Simulation summary

## InGaZnO4 [P2/m], N on O's site, Ga and Zn ordered in rows, charge -1, on the O site with 2 Ga at 1.90 Å and 2 Zn at 1.99 to 2.34 Å, atom: Ga with 1 N at 1.87 Å and 4 O at 1.90 to 2.34 Å, 1.9 Å from the defect
HSE06 ΔSCF on r²SCAN geometries results
remark: such values missed their lab check, which had only other elements
Ga 2p binding energy shift with respect to the pristine bulk: -0.86 eV